## F overlayer of adatoms on Si-terminated CoSi₂(111), periodic surface cell of 1.12 square nanometres
RPBE//rev-vdW-DF2 results
remark: not checked against measurements; the surface itself rearranges; lies above a mixture of thinner and denser layers in rev-vdW-DF2; the thin slab's top layer has slid
average formation energy per adsorbate at a coverage of 9.0 nm⁻², relative to gas-phase F₂: -3.65 eV
average formation energy per adsorbate at a coverage of 9.9 nm⁻², relative to gas-phase F₂: -3.57 eV
average formation energy per adsorbate at a coverage of 11.7 nm⁻², relative to gas-phase F₂: -3.49 eV

## reaction AlCl₃(AsH₃)(g) + e⁻ → AlCl₃⁻(g) + AsH₃⁺(g) + e⁻
PBE0-D3(BJ)//ωB97X-D3(BJ) results
remark: not checked against measurements
thermochemical onset at 0 K: 8.96 eV

## C54 TiSi2 (Fddd), Fe on Ti's site
DFT-PBEsol results
remark: not checked against measurements
V_rel: -8.4 Å3
local magnetic moment on the solute atom: 0.0 Bohr magnetons
defect-induced magnetic moment change ΔM: 0.0 Bohr magnetons
dE_f/dε for biaxial strain in the (001) plane, tension positive: 137 meV/%
strain coefficient of the formation energy for uniaxial stress along [100], tension positive: 66 meV/%

## the aqueous cleavage of the Si-N bond of SiF3-NHSiH3 (a cluster model of silicon nitride) by acetic acid, 3 further explicit waters, etchant at 1 mol/L, associative path
r2SCAN-D4/SMD//B3LYP-D4 results
remark: this method missed its lab check; ωB97M-V's Si-N barriers are far below those from measured etch rates
activation free energy at 25 °C (largest rise from the reactants or any earlier minimum, on or off the pathway): 38.9 kJ/mol
decadic logarithm of the Eyring–Polanyi rate per bond in s⁻¹ at 25 °C with etchant at 1 mol dm⁻³: 6.0

## Mo interstitial defect in hydrogenated a-C with 36 at.% H, most stable site in each amorphous cell, cell-averaged
r2SCAN+rVV10 on r2SCAN geometries results
remark: not checked against measurements; the glass is a bond-switching model; an electronic state is unsure
(0/+1) CTL above the VBM: 0.01 eV

## amorphous In-Ga-Zn oxide (In:Ga:Zn = 5:1:6), O atom (neighbours Zn at 1.99 Å (which has 4 O), Zn at 2.05 Å (4 O), In at 2.12 Å (5 O), In at 2.20 Å (6 O)), defect-free, quenched sample 1
r2SCAN ΔSCF results
remark: not checked against measurements; a learned potential made the glass
O 1s core-level binding energy shift relative to the O average in the defect-free film: 0.15 eV

## the gas-phase dissociative electron attachment e⁻ + MoClBr2 → MoBr2⁻ + Cl
B2GP-PLYP-D3(BJ)//ωB97X-D3(BJ) results
remark: not checked against measurements
thermochemical onset at 0 K: 1.42 eV

## Ir(111), with a quarter layer of O in fcc hollows (2×2), N atom (in C5H4N; bonded to 2 C, and to Ir of the surface) of reacted pyridine (split into C5H4N (on Ir and O) and H (on Ir)), coverage 0.98 per nm²
r2SCAN+rVV10 results
remark: other products may be lower
minimum bond distance r_min(N–C): 1.36 Å
max. N-C bond distance: 1.37 Å
r(N_ads–Ir_surf): 2.09 Å
z − z(top heavy atom of the adsorbate-free surface): 0.9 Å

## Al₃Sc (Pm3̄m), Ta_Sc, element-rich limits at μ_i = μ_i(pure element) or where a vacancy formation energy reaches zero, other compounds neglected
RPBE on r2SCAN geometries results
remark: not checked against measurements
Ta impurity formation energy in the Al-rich limit, referenced to bulk Ta: -0.71 eV
Ta impurity formation energy in the Sc-rich limit, referenced to bulk Ta: 1.04 eV

## alpha-cristobalite SiO₂ (101) surface carrying 4.9 × 10¹⁴ single silanols/cm², band of the Si-O stretch of OH bonded to Hf and Si (mixed with the motion of the slab's own bonds; one mode per cell) at the reacting site after the step O-H* + HfBr4 → O-HfBr3* + HBr, slab model with a cell area of 1.6 nm²
DFT-PBEsol results
remark: the product may have lower forms
average bond length for the stretching mode: 1.687 Å

## antipolar orthorhombic Pbca ZrO₂ with cation fractions of 3.12% yttrium and 3.12% niobium, fully relaxed, single Zr₃₀YNbO₆₄ SQS
DFT-r2SCAN results
remark: not checked against measurements
E − E_Pca2_1: -9.8 meV per formula unit

## gaseous C2H3Cl, name: chloroethylene
binary-encounter-Bethe (BEB) theory on Hartree-Fock orbitals with an ωB97M-V threshold results
remark: not checked against measurements
electron impact energy at maximum σ_ion: 73 eV

## exchange reaction ZrF₄(g) + Si₂H₆(g) → ZrHF₃(g) + SiH₃SiH₂F(g)
ωB97X-D3(BJ) results
entropy change of the reaction at 298 K and 1 bar: 26.9 J/(mol K)
zero-point energy correction to the reaction enthalpy: -1.5 kJ/mol

## gaseous SiH2(NEt2), name: (diethylamido)dihydridosilicon
PBE0-D3(BJ)//ωB97X-D3(BJ) results
remark: not checked against measurements
vertical IP: 6.92 eV
AIE: 6.22 eV
vertical electron affinity: 0.26 eV
adiabatic EA: 1.00 eV
vertical detachment energy of the anion: 1.81 eV

## one Ar atom on free-standing monolayer h-BN with a divacancy
transition-state theory on HSE06-D3(BJ) on r2SCAN+rVV10 geometries results
remark: not checked against measurements; bonds of the sheet break open; rough, by a factor of ten or more; no tunnelling
log10 of the permeation rate per pore in s⁻¹ from the gas at 1 bar and 25 °C: -40.8
log10 of the permeation rate per pore in s⁻¹ from the gas at 1 bar and 400 °C: -14.9

## the reaction RuO(Me-amd)* → RuO* + Me-amd* on Ru(10-11), Me-amd: N,N'-dimethylacetamidinate
rev-vdW-DF2 results
remark: this method missed its lab check
E_a from the adsorbed reactant: 0.59 eV

## the aqueous cleavage of the Ga-P bond of Ga(OH)2(H2O)-PH2 (a cluster model of GaP) by HF, 4 further explicit waters, etchant at 1 mol/L, a path on which the metal first binds the new group
PBE0-D3(BJ)/SMD//B3LYP-D4 results
remark: this method missed its lab check; in ωB97M-V/SMD it lies below a neighboring minimum, so is no barrier from that side; includes the metal's uptake of water; the metal may hold too few waters
Gibbs free energy of TS3 (Ga-P bond cleavage) relative to the separated reactants at 25 °C: -14.2 kJ/mol

## a-Al₂O₃ slab with 7.2 surface OH per nm², reaction O-H* + HfCp2Me2 → O-Hf(C5H5)Me2* + CpH (HfCp2Me2 = bis(cyclopentadienyl)dimethylhafnium), 1.11 nm² periodic slab model
optB88-vdW//r2SCAN+rVV10 results
remark: r2SCAN+rVV10 missed its lab check on barriers; a lower path may exist; one patch of a glass that a learned potential made; the slab has a lower form
energy of the transition state with respect to the separated reactants: -0.41 eV

## 4H-SiC, Oᵢ–Cᵢ, 4H polytype, charge -1, spin 1/2, about Cs symmetry, nucleus: C with 4 Si at 1.84 to 1.91 Å, 2.74 Å from the atom with the most spin, mean of 2 alike
r2SCAN on HSE06 geometries results
remark: in a test radical the isotropic part was over 25% off the all-electron value
carbon-13 contact hyperfine coupling: 31.8 MHz
dipolar part of the ¹³C hyperfine interaction, (A∥ − A_iso)/2: 2.81 MHz

## SiCH₃/t-MoSi₂(112) (Si-terminated)
r2SCAN+rVV10//rev-vdW-DF2 results
remark: the same calculation in rev-vdW-DF2 missed its lab check; the surface itself rearranges
formation energy referenced to gas-phase CH₄, SiH₄ and H₂: -0.19 eV

## bare Si(001) slab with the (2×1) reconstruction, band of the scissor of SiH2 bonded to Cl and Si (one mode per cell) at the reacting site after the step SiH3Cl(g) → SiH2Cl* + H* (at the two atoms of one dimer (bare Si and bare Si)), slab model with a cell area of 2.4 nm²
r2SCAN+rVV10 results
remark: the product may have lower forms
band position (harmonic approximation): 929 cm⁻¹
harmonic wavenumber with deuterium substituted for hydrogen: 672 cm⁻¹

## gas-phase reaction Al(CH3CH(CH3)O)(C2H5)2 → Al(CH3CH(CH3)O)(C2H5) + C2H5
r2SCAN+rVV10//PBE0-D3(BJ) results
remark: not checked against measurements
ΔH_298K of reaction: 288.5 kJ/mol

## aqueous cleavage of the In-O bond of In(OH)2(H2O)-OGa(OH)2(H2O) (a cluster model of an oxide of In, Ga, Zn or Sn, such as IGZO or ITO) by HF with H3O⁺, 3 extra explicit H2O, [preassociated etchant] = 1 M, via initial coordination of the entering group to the metal
PBE0-D3(BJ)/SMD//B3LYP-D4 results
remark: this method missed its lab check; the change with temperature is unreliable; the metal has fewer neighbors than in many solids, so may react far more easily than its film; the metal may hold too few waters; ωB97M-V's barriers on metals are below measured ones; forms with a further bridge, which can be much lower, were left out
log₁₀(k_TST/s⁻¹) per bond (80 °C, [preassociated etchant] = 1 M): 5.8

## wurtzite GaN (P63mc)
DFT-r2SCAN results
N–Ga interatomic distance (4 closest Ga neighbours): 1.95 Å
harmonic nitrogen–gallium stretch constant for the 4 closest gallium atoms: 8.2 eV/Å²

## fcc VH₂
optB88-vdW//rev-vdW-DF2 results
remark: not checked against measurements
Gibbs free energy of formation at 200 °C from solid V and H₂ gas at 1 bar (harmonic approximation): 0.051 eV per atom
Gibbs free energy of formation at 300 °C from solid V and H₂ gas at 1 bar (harmonic approximation): 0.101 eV per atom
Gibbs free energy of formation at 400 °C from solid V and H₂ gas at 1 bar (harmonic approximation): 0.152 eV per atom

## gas-phase dissociation BH2(OMe)⁺ → BH2⁺ + OCH3
ωB97M-V//ωB97X-D3(BJ) results
remark: not checked against measurements
energy of dissociation at 0 K: 3.88 eV

## monoclinic HfO2 (P21/c), interstitial Mo, in its lowest form at each charge
DD-r2SCAN results
remark: the supercell may bias an open shell's anisotropy; not checked against measurements
minimum eigenvalue of the elastic dipole tensor P(q = +1), electron chemical potential at the VBM (positive for a defect that expands the host): 13.1 eV
elastic dipole tensor, middle principal component, q = +1, E_F at VBM, positive if the defect expands the lattice: 16.9 eV
largest principal value of the elastic dipole tensor in charge state +1 with the Fermi level at the VBM (positive for lattice expansion): 26.9 eV

## an O vacancy with added Cl near the interface of amorphous Al2O3 on amorphous InGaZnO4, 0.4 Å into the amorphous Al2O3 from interface 2
HISS results
remark: one site in one model; includes a wider rearrangement of the stack; an unsure charge correction; a lower structure may be missing; not checked against measurements
reaction energy of passivation with Cl₂ as the atomic reservoir, E_F at midgap of amorphous InGaZnO₄ (negative if exothermic): 1.01 eV
E_reaction (passivation by HCl, −1/2 H₂) at E_F = E_midgap of a-InGaZnO₄, negative for exothermic: 2.03 eV

## exchange reaction CrO₂Cl₂(g) + Si₂H₆(g) → CrH(O)₂Cl(g) + SiH₃SiH₂Cl(g)
r2SCAN-D4//ωB97X-D3(BJ) results
remark: not checked against measurements; a species has a lower, rearranged form
298 K reaction enthalpy: 24.1 kJ/mol

## amorphous Ga-Zn mixed oxide with a molar Ga-to-Zn ratio of 1:1, O atom (bonded to 1 Ga and 3 Zn; to 1 Ga and 2 Zn without the defect; 2.78 Å from the defect) at interstitial H (charge +1; as a hydroxyl; nearest metals Zn at 2.4 Å, Zn at 2.4 Å, Zn at 2.5 Å, Ga at 2.6 Å and Ga at 2.7 Å)
DFT-r2SCAN results
remark: such values missed their lab check; a learned potential made the glass; includes a lasting rearrangement of the glass; the sign means little, as η is near 1
nuclear quadrupole coupling constant C_Q of ¹⁷O: -3.61 MHz
electric-field-gradient (EFG) asymmetry η: 0.97

## ordered Hf₀.₅Zr₀.₅O₂ (Pc), diffusion of interstitial Co, an ordered alloy, path: the lowest for long-range travel along one line, charge 0
DFT-HSE06 results
remark: a rival form or path lies close; the supercell may bias an open shell's anisotropy; not checked against measurements
lowest eigenvalue of the saddle-point elastic dipole tensor relative to the orientation-averaged ground state (positive for lattice expansion): 2.4 eV
second-largest eigenvalue of the migration dipole tensor P_sad − ⟨P_gs⟩, ground state averaged over its orientations, positive sign for dilation: 7.3 eV
maximum eigenvalue of the elastic dipole difference P_saddle − ⟨P_gs⟩, with ⟨ ⟩ the average over orientations (positive = expansive): 13.7 eV

## germanium (100)-(2×1) surface passivated with one SH and one H per dimer, SH groups in a line on one side of the dimer row, reaction S-H* + SiMe3(NMe2) → S-SiMe3* + HNMe2 (first ligand exchange), 1.28 nm² simulation cell
r2SCAN+rVV10 results
remark: the saddle covers only part of the step
transition-state interatomic distance of the H–N bond made in the reaction: 1.02 Å
transition-state interatomic distance of the Si–S bond made in the reaction: 2.55 Å
TS bond length of the S–H bond that is cleaved: 2.37 Å
TS bond length of the Si–N bond that is cleaved: 2.10 Å
lower bound on the magnitude of the imaginary frequency at the transition state: 69 cm⁻¹